Calculated properties

At the PET-OMAD-S (machine-learned potential) level, Ti8Si7Ge [P2/m] (-2.4% uniaxial strain along [100]) (remark: doubtful) shows a ΔE vs. the undeformed cell of 0.967 meV/atom and an axial stress under uniaxial loading (tensile positive) of -0.774 GPa.
At the GFN1-xTB (tight binding) level, NiSi2 [Fm-3m] (-1% uniaxial strain along [110]) shows a ΔE vs. the undeformed cell of -1.312 meV/atom and an axial stress under uniaxial loading (tensile positive) of 1.217 GPa.
At the GFN1-xTB (tight binding) level, WS2 [P63/mmc] (+3.6% biaxial strain in the (0001) plane) shows a ΔE vs. the undeformed cell of 30.70 meV/atom and an average in-plane stress (tensile positive) of 7.566 GPa.
At the PET-MAD-S 1.6 (machine-learned potential) level, rock-salt TiN [Fm-3m] (-0.8% uniaxial strain along [001]) shows a ΔE vs. the undeformed cell of 1.101 meV/atom and an axial stress under uniaxial loading (tensile positive) of -4.479 GPa.
According to PET-MAD-S 1.6 (machine-learned potential), Ti2LaKO6 [Amm2] (-2% biaxial strain in the (001) plane) has a ΔE vs. the undeformed cell of 11.20 meV/atom and an average in-plane stress (tensile positive) of -7.801 GPa.
According to DFT (PBEsol), ordered Mg0.25Zn0.75O [I-42m] (-1.2% biaxial strain in the (001) plane) has a ΔE vs. the undeformed cell of 1.286 meV/atom and an average in-plane stress (tensile positive) of -1.200 GPa.
According to DFT (PBE), SiO2 [P212121] (+1.5% biaxial strain in the (100) plane, other dimensions held) has a ΔE vs. the undeformed cell of 1.162 meV/atom and an average in-plane stress (tensile positive) of 0.884 GPa.
According to DFT (PBEsol), ordered RuGe0.25Si0.75 [R3] (-4.5% biaxial strain in the (0001) plane, other dimensions held) has a ΔE vs. the undeformed cell of 104.5 meV/atom and an average in-plane stress (tensile positive) of -30.94 GPa.
At the MACE-MPA-0+D3(BJ) (machine-learned potential) level, BiSbTe3 [P21/m] (+1% biaxial strain in the (001) plane) shows a ΔE vs. the undeformed cell of 1.043 meV/atom and an average in-plane stress (tensile positive) of 0.500 GPa.
At the non-SCC DFTB (tight binding) level, 4H-SiC [P63mc] (+1.5% biaxial strain in the (0001) plane) shows a ΔE vs. the undeformed cell of 7.221 meV/atom and an average in-plane stress (tensile positive) of 6.841 GPa.
At the GFN1-xTB (tight binding) level, ordered In0.5Ga0.375Al0.125N [Pm] (+2% biaxial strain in the (001) plane) shows a ΔE vs. the undeformed cell of 4.674 meV/atom and an average in-plane stress (tensile positive) of 2.462 GPa.
At the PET-OMAD-S (machine-learned potential) level, AlGaYN3 [P21] (+1.6% uniaxial strain along [010]) shows a ΔE vs. the undeformed cell of 1.886 meV/atom and an axial stress under uniaxial loading (tensile positive) of 2.937 GPa.